1. intermetallic Ta<sub>2</sub>Fe<sub>3</sub>Co, thin (10-10)-oriented layer, about 12 Å thick (on the ordered crystal's own axes): DFT-HSE06 (remark: doubtful: the cells may be in different spin or electronic states, so their differences needn't come from the stated change) net magnetic moment μ 1.4 μ_B/atom
2. Si(110) surface in P2<sub>1</sub>/m, no. 11, 9.7 Å film, hydrogen-capped: DFT-HSE06 ionisation energy 5.1 eV
3. ordered Zr<sub>0.75</sub>Ti<sub>0.25</sub>N in Cmmm, no. 65, neutral interstitial H atom, 32-atom cell, from the pure elements: DFT (LDA) (remark: doubtful: it includes the strain energy of another functional's geometry) energy of formation 1.0 eV
4. C<sub>3</sub>Hf<sub>2</sub>NV<sub>2</sub> in Pmmm, no. 47, neutral vanadium vacancy (next to 4 C and 2 N), 32-atom cell, from the pure elements: DFT-HSE06 (remark: doubtful: it includes the strain energy of another functional's geometry) energy of formation 3.5 eV
5. ReSeTe in F-43m, no. 216: DFT-PBEsol (remark: doubtful: the gap is so narrow that the bands may be crossed or inverted) theoretical smallest valence-to-conduction band gap at the same k-point 0.688 eV
6. chromium indium chloride Cr<sub>2</sub>InCl<sub>6</sub> in P-31m, no. 162, (10-11) surface, 12.7 Å film: DFT-r2SCAN theoretical band-gap energy 0.0 eV
7. intermetallic Ti<sub>6</sub>CoGa<sub>2</sub> in P-62m, no. 189, neutral Ti vacancy (14-fold site), 27-atom cell: DFT-r2SCAN density of states N(E) averaged over approximately E<sub>F</sub> ± 0.4 eV 1.076 states/eV per atom
8. FH<sub>5</sub>Rb<sub>2</sub>Si in I4mm, no. 107, neutral F vacancy, 36-atom cell, from the pure elements: DFT-HSE06 (remark: doubtful: it includes the strain energy of another functional's geometry) energy of formation 6.0 eV
9. tin zinc mercury sulfide SnZn<sub>2</sub>HgS<sub>4</sub> in P-42m, no. 111: HISS+SOC (remark: doubtful: the cell and its end members may not have kept one structure) energy of mixing ΔE<sub>mix</sub> (reference states: SnHg<sub>3</sub>S<sub>4</sub> and SnZn<sub>3</sub>S<sub>4</sub>, both in space group P-43m) -6.231 meV per atom
10. zinc chromium oxide Zn<sub>2</sub>Cr<sub>3</sub>O<sub>8</sub> in C2/m, no. 12: DFT (LDA) density of states N(E) averaged over approximately E<sub>F</sub> ± 0.4 eV 0.493 states/eV per atom, spin polarization near the Fermi level 100 %, highest spin moment of any atom 2.232 μ_B
11. Fe3B in Pnma: HSE12s density of states N(E) averaged over approximately E<sub>F</sub> ± 0.4 eV 0.294 states/eV per atom, spin polarization near the Fermi level -30.73 %, highest spin moment of any atom 3.130 μ_B
12. chromium hafnium titanium nitride Cr<sub>3</sub>HfTi<sub>2</sub>N<sub>6</sub> in P3m1, no. 156, Ni substituting for Cr (site 1 of 3), 1 in 12: DFT-PBEsol (remark: doubtful: two programs disagree under PBEsol) spin polarization near the Fermi level 2.17 %, net spin magnetisation per cell 24.1 μ_B
13. intermetallic TaCo(110) surface in Cmcm, no. 63, 8.5 Å film: EAM (force field) surface energy γ 2.1 J/m²
14. strontium indium tin hydride SrInSnH in P3m1, no. 156: DFT-PBEsol incompressibility 40 GPa
15. intermetallic ScPt<sub>3</sub>Ga<sub>3</sub> in R-3, no. 148: HISS density of states N(E) averaged over approximately E<sub>F</sub> ± 0.4 eV 0.213 states/eV per atom
16. spinel CdO<sub>4</sub>Rh<sub>2</sub>, neutral Rh vacancy, 28-atom cell: PBEsol+SOC (remark: doubtful: the moment doesn't fit the electron count, so bands are partly filled on this k-mesh) theoretical widest gap in the density of states around E<sub>F</sub> 0.213 eV, theoretical energy gap between occupied and unoccupied states 0.000 eV